Computed values

According to vdW-DF2, atomic N adsorbed on bare IrO2(110) (coverage 0.83 per nm², reacted: NO (with O from the surface, on Ir)) (remark: the same calculation in r2SCAN+rVV10 missed its lab check; the thin slab distorts; other products may be lower) has a reactive adsorption energy from the gas (negative if exothermic) of -4.37 eV.
At the ωB97M-V//r2SCAN+rVV10 level, CH3 adsorbed on Si(111), with one H on each top Si atom (coverage 0.87 per nm², reacted: CH4 (with H from the surface, unbound)) (remark: not checked against measurements; other products may be lower) shows a reactive adsorption energy from the gas (negative if exothermic) of -1.29 eV.